At the r2SCAN+rVV10//rev-vdW-DF2 level, the reaction RhCl(PF3)2(g) + 1/2 H2O2(g) → Rh(s) + 2 PF3(g) + 1/2 O2(g) + HCl(g) (remark: this method missed its lab check, putting depositions too far uphill) shows a ΔEel for the reaction of 1.03 eV, a Gibbs free energy change at 200 °C for gaseous reactants and products each at 1 bar of -0.52 eV, a Gibbs free energy change at 300 °C for gaseous reactants and products each at 1 bar of -0.79 eV and a Gibbs free energy change at 400 °C for gaseous reactants and products each at 1 bar of -1.06 eV.
According to RPBE//rev-vdW-DF2, the reaction RhH(PF3)4(g) + SiH2Cl2(g) → RhSi(s) + 4 PF3(g) + 1/2 H2(g) + 2 HCl(g) (remark: this method missed its lab check, putting depositions too far uphill) has a ΔEel for the reaction of 1.38 eV, a Gibbs free energy change at 200 °C for gaseous reactants and products each at 1 bar of -2.01 eV, a Gibbs free energy change at 300 °C for gaseous reactants and products each at 1 bar of -2.65 eV and a Gibbs free energy change at 400 °C for gaseous reactants and products each at 1 bar of -3.28 eV.
At the r2SCAN+rVV10//rev-vdW-DF2 level, the reaction Ti(CH3)2Cp2(g) + Si2Cl6(g) + 7 H2(g) → TiSi2(s) + 6 C2H4(g) + 6 HCl(g) (remark: this method missed its lab check, putting depositions too far uphill) shows a ΔEel for the reaction of 5.84 eV, a Gibbs free energy change at 200 °C for gaseous reactants and products each at 1 bar of 3.36 eV, a Gibbs free energy change at 300 °C for gaseous reactants and products each at 1 bar of 2.76 eV and a Gibbs free energy change at 400 °C for gaseous reactants and products each at 1 bar of 2.18 eV.
According to r2SCAN+rVV10//rev-vdW-DF2, the reaction Co(acac)3(g) + AlH(CH3)2(g) → CoAl(s) + 11/5 CH2CCHCCH(g) + 6 CO(g) + 48/5 H2(g) (acac: acetylacetonate) (remark: this method missed its lab check, putting depositions too far uphill) has a ΔEel for the reaction of 20.45 eV, a Gibbs free energy change at 200 °C for gaseous reactants and products each at 1 bar of 7.20 eV, a Gibbs free energy change at 300 °C for gaseous reactants and products each at 1 bar of 4.95 eV and a Gibbs free energy change at 400 °C for gaseous reactants and products each at 1 bar of 2.69 eV.
According to optB88-vdW//rev-vdW-DF2, the reaction Ti(N(CH3)2)4(g) + 1/2 [AlI3]2(g) + 3/2 H2(g) → TiAl(s) + 2 HN(CH3)2(g) + 2 CH3NCH2(g) + 3 HI(g) (remark: this method missed its lab check, putting depositions too far uphill) has a ΔEel for the reaction of 7.03 eV, a Gibbs free energy change at 200 °C for gaseous reactants and products each at 1 bar of 3.94 eV, a Gibbs free energy change at 300 °C for gaseous reactants and products each at 1 bar of 3.35 eV and a Gibbs free energy change at 400 °C for gaseous reactants and products each at 1 bar of 2.77 eV.
According to r2SCAN+rVV10//rev-vdW-DF2, the reaction 9/13 Al3Ta(s) + Al(CH3)3(g) → 10/13 Al4C3(s) + 9/13 TaC(s) + 9/2 H2(g) (remark: this method missed its lab check, putting depositions too far uphill) has a ΔEel for the reaction of 0.10 eV, a Gibbs free energy change at 200 °C for gaseous reactants and products each at 1 bar of -2.12 eV, a Gibbs free energy change at 300 °C for gaseous reactants and products each at 1 bar of -2.41 eV and a Gibbs free energy change at 400 °C for gaseous reactants and products each at 1 bar of -2.71 eV.
According to r2SCAN+rVV10//rev-vdW-DF2, the Ru(PF3)5/CH3CH(CH3)OH process for Ru, Ru(PF3)5(g) + 15 CH3CH(CH3)OH(g) → Ru(s) + 15 CH3C(CH3)O(g) + 5 PH3(g) + 15 HF(g) (remark: this method missed its lab check, putting depositions too far uphill) has a ΔEel for the reaction of 23.35 eV, a Gibbs free energy change at 200 °C for gaseous reactants and products each at 1 bar of 5.78 eV, a Gibbs free energy change at 300 °C for gaseous reactants and products each at 1 bar of 2.69 eV and a Gibbs free energy change at 400 °C for gaseous reactants and products each at 1 bar of -0.41 eV.
At the rev-vdW-DF2 level, the reaction 3 MoCl4(g) + SiHCl3(g) + 7 H2(g) → Mo3Si(s) + 15 HCl(g) (remark: this method missed its lab check, putting depositions too far uphill) shows a ΔEel for the reaction of 2.38 eV, a Gibbs free energy change at 200 °C for gaseous reactants and products each at 1 bar of 0.02 eV, a Gibbs free energy change at 300 °C for gaseous reactants and products each at 1 bar of -0.48 eV and a Gibbs free energy change at 400 °C for gaseous reactants and products each at 1 bar of -0.98 eV.
At the optB88-vdW//rev-vdW-DF2 level, the reaction MoH2Cp2(g) → Mo(s) + 5 C2H2(g) + H2(g) (remark: this method missed its lab check, putting depositions too far uphill) shows a ΔEel for the reaction of 10.37 eV, a Gibbs free energy change at 200 °C for gaseous reactants and products each at 1 bar of 5.93 eV, a Gibbs free energy change at 300 °C for gaseous reactants and products each at 1 bar of 5.10 eV and a Gibbs free energy change at 400 °C for gaseous reactants and products each at 1 bar of 4.27 eV.
According to RPBE//rev-vdW-DF2, the reaction 3 Rh(CH2CHCH2)(CO)2(g) + 8 SiH2I2(g) → Rh3Si4(s) + 4 SiI4(g) + 3 CH3CHCH2(g) + 6 CO(g) + 13/2 H2(g) (remark: this method missed its lab check, putting depositions too far uphill) has a ΔEel for the reaction of -2.04 eV, a Gibbs free energy change at 200 °C for gaseous reactants and products each at 1 bar of -6.62 eV, a Gibbs free energy change at 300 °C for gaseous reactants and products each at 1 bar of -7.52 eV and a Gibbs free energy change at 400 °C for gaseous reactants and products each at 1 bar of -8.42 eV.
According to r2SCAN+rVV10//rev-vdW-DF2, the reaction Co(CO)3(NO)(g) + 9/2 SiH2I2(g) → CoSi2(s) + 5/2 SiI2(g) + 3 CO(g) + NH3(g) + H2O(g) + 4 HI(g) (remark: this method missed its lab check, putting depositions too far uphill) has a ΔEel for the reaction of 4.31 eV, a Gibbs free energy change at 200 °C for gaseous reactants and products each at 1 bar of 0.43 eV, a Gibbs free energy change at 300 °C for gaseous reactants and products each at 1 bar of -0.36 eV and a Gibbs free energy change at 400 °C for gaseous reactants and products each at 1 bar of -1.15 eV.
At the RPBE//rev-vdW-DF2 level, the reaction 2/3 Ru3(CO)12(g) + 3 SiH4(g) → Ru2Si3(s) + 8 CO(g) + 6 H2(g) (remark: this method missed its lab check, putting depositions too far uphill) shows a ΔEel for the reaction of 2.51 eV, a Gibbs free energy change at 200 °C for gaseous reactants and products each at 1 bar of -4.62 eV, a Gibbs free energy change at 300 °C for gaseous reactants and products each at 1 bar of -5.96 eV and a Gibbs free energy change at 400 °C for gaseous reactants and products each at 1 bar of -7.30 eV.
At the optB88-vdW//rev-vdW-DF2 level, the reaction Cu(hfac)2(g) + 6 Al(CH3)2Cl(g) → CuAl(s) + 2 Al(hfac)(CH3)2(g) + 3 Al(CH3)Cl2(g) + 5 CH3(g) (hfac: hexafluoroacetylacetonate) (remark: this method missed its lab check, putting depositions too far uphill) shows a ΔEel for the reaction of 4.09 eV, a Gibbs free energy change at 200 °C for gaseous reactants and products each at 1 bar of 2.03 eV, a Gibbs free energy change at 300 °C for gaseous reactants and products each at 1 bar of 1.69 eV and a Gibbs free energy change at 400 °C for gaseous reactants and products each at 1 bar of 1.34 eV.
According to optB88-vdW//rev-vdW-DF2, the reaction Ru(tmm)(CO)3(g) + 2 SiH3Cl(g) → RuSi(s) + SiCl2(g) + 2 C2H4(g) + 3 CO(g) + 2 H2(g) (tmm: trimethylenemethane) (remark: this method missed its lab check, putting depositions too far uphill) has a ΔEel for the reaction of 2.76 eV, a Gibbs free energy change at 200 °C for gaseous reactants and products each at 1 bar of -0.84 eV, a Gibbs free energy change at 300 °C for gaseous reactants and products each at 1 bar of -1.55 eV and a Gibbs free energy change at 400 °C for gaseous reactants and products each at 1 bar of -2.24 eV.
According to rev-vdW-DF2, the reaction 13 Al(CH3CH(CH2)CH3)3(g) + 3 TiF4(g) → Ti3Al(s) + 12 Al(CH3CH(CH2)CH3)2F(g) + 15/2 CH3CH(CH3)CH3(g) + 15/2 CH3C(CH2)CH3(g) (remark: this method missed its lab check, putting depositions too far uphill) has a ΔEel for the reaction of -1.03 eV, a Gibbs free energy change at 200 °C for gaseous reactants and products each at 1 bar of -10.17 eV, a Gibbs free energy change at 300 °C for gaseous reactants and products each at 1 bar of -12.01 eV and a Gibbs free energy change at 400 °C for gaseous reactants and products each at 1 bar of -13.81 eV.
According to r2SCAN+rVV10//rev-vdW-DF2, the reaction 3 IrCp(CO)2(g) + 10 SiH3Cl(g) → Ir3Si5(s) + 3 CpH(g) + 5 SiCl2(g) + 6 CO(g) + 27/2 H2(g) (remark: this method missed its lab check, putting depositions too far uphill) has a ΔEel for the reaction of 6.02 eV, a Gibbs free energy change at 200 °C for gaseous reactants and products each at 1 bar of -3.36 eV, a Gibbs free energy change at 300 °C for gaseous reactants and products each at 1 bar of -5.13 eV and a Gibbs free energy change at 400 °C for gaseous reactants and products each at 1 bar of -6.91 eV.
At the r2SCAN+rVV10//rev-vdW-DF2 level, the reaction 5 Al(CH3CH(CH2)CH3)3(g) + TiCpCl3(g) → Al3Ti(s) + AlCp(g) + AlCl3(g) + 15 CH3C(CH2)CH3(g) + 15/2 H2(g) (remark: this method missed its lab check, putting depositions too far uphill) shows a ΔEel for the reaction of 12.97 eV, a Gibbs free energy change at 200 °C for gaseous reactants and products each at 1 bar of -2.18 eV, a Gibbs free energy change at 300 °C for gaseous reactants and products each at 1 bar of -4.86 eV and a Gibbs free energy change at 400 °C for gaseous reactants and products each at 1 bar of -7.55 eV.
According to optB88-vdW//rev-vdW-DF2, the reaction 10 Al3Ti(s) + Ti(N(CH3)2)3Cp(g) → 3 AlN(s) + 11 TiC(s) + 27 Al(s) + 23/2 H2(g) (remark: this method missed its lab check, putting depositions too far uphill) has a ΔEel for the reaction of -10.56 eV, a Gibbs free energy change at 200 °C for gaseous reactants and products each at 1 bar of -19.16 eV, a Gibbs free energy change at 300 °C for gaseous reactants and products each at 1 bar of -20.39 eV and a Gibbs free energy change at 400 °C for gaseous reactants and products each at 1 bar of -21.63 eV.
According to rev-vdW-DF2, the reaction Ir(acac)3(g) + 45/4 O2(g) → Ir(s) + 9 CO2(g) + 6 CO(g) + 6 H2(g) + 9/2 H2O(g) (acac: acetylacetonate) (remark: this method missed its lab check, putting depositions too far uphill) has a ΔEel for the reaction of -37.49 eV, a Gibbs free energy change at 200 °C for gaseous reactants and products each at 1 bar of -47.66 eV, a Gibbs free energy change at 300 °C for gaseous reactants and products each at 1 bar of -49.49 eV and a Gibbs free energy change at 400 °C for gaseous reactants and products each at 1 bar of -51.33 eV.
According to r2SCAN+rVV10//rev-vdW-DF2, the reaction 5 Ni(tmeda)Cl2(g) + 3 AlI3(g) → Ni5Al3(s) + 4 tmeda(g) + 2 C2H2(g) + 2 HCN(g) + 9/2 I2(g) + 10 HCl(g) (tmeda: tetramethylethylenediamine) (remark: this method missed its lab check, putting depositions too far uphill) has a ΔEel for the reaction of 22.11 eV, a Gibbs free energy change at 200 °C for gaseous reactants and products each at 1 bar of 9.61 eV, a Gibbs free energy change at 300 °C for gaseous reactants and products each at 1 bar of 7.41 eV and a Gibbs free energy change at 400 °C for gaseous reactants and products each at 1 bar of 5.20 eV.
According to r2SCAN+rVV10//rev-vdW-DF2, the reaction Ni(acac)2(g) + 2 SiH4(g) → NiSi2(s) + 2 CH3C(O)CHCCH2(g) + 3 H2(g) + 2 H2O(g) (acac: acetylacetonate) (remark: this method missed its lab check, putting depositions too far uphill) has a ΔEel for the reaction of 2.38 eV, a Gibbs free energy change at 200 °C for gaseous reactants and products each at 1 bar of -0.74 eV, a Gibbs free energy change at 300 °C for gaseous reactants and products each at 1 bar of -1.35 eV and a Gibbs free energy change at 400 °C for gaseous reactants and products each at 1 bar of -1.97 eV.
At the rev-vdW-DF2 level, the process that consumes W(C6H6)2(g), 2 SiCl4(g) and 4 H2(g) to deposit WSi2(s) and evolve 2 C6H6(g) and 8 HCl(g) (remark: this method missed its lab check, putting depositions too far uphill) shows a ΔEel for the reaction of 2.44 eV, a Gibbs free energy change at 200 °C for gaseous reactants and products each at 1 bar of 0.15 eV, a Gibbs free energy change at 300 °C for gaseous reactants and products each at 1 bar of -0.33 eV and a Gibbs free energy change at 400 °C for gaseous reactants and products each at 1 bar of -0.81 eV.
According to rev-vdW-DF2, the reaction Sc(MeCp)3(g) + 9/4 [AlH(CH3)2]2(g) → Al3Sc(s) + 3/2 Al(CH3)3(g) + 3 cyclo[C(CH2)CHCHCHCH](g) + 3/2 H2(g) + 9/2 CH4(g) (remark: this method missed its lab check, putting depositions too far uphill) has a ΔEel for the reaction of 3.84 eV, a Gibbs free energy change at 200 °C for gaseous reactants and products each at 1 bar of -0.85 eV, a Gibbs free energy change at 300 °C for gaseous reactants and products each at 1 bar of -1.76 eV and a Gibbs free energy change at 400 °C for gaseous reactants and products each at 1 bar of -2.66 eV.
According to rev-vdW-DF2, the reaction 1/2 TiSi2(s) + SiH2Cl2(g) → 2 Si(s) + 1/2 TiCl4(g) + H2(g) (remark: this method missed its lab check, putting depositions too far uphill) has a ΔEel for the reaction of -0.24 eV, a Gibbs free energy change at 200 °C for gaseous reactants and products each at 1 bar of -0.46 eV, a Gibbs free energy change at 300 °C for gaseous reactants and products each at 1 bar of -0.50 eV and a Gibbs free energy change at 400 °C for gaseous reactants and products each at 1 bar of -0.54 eV.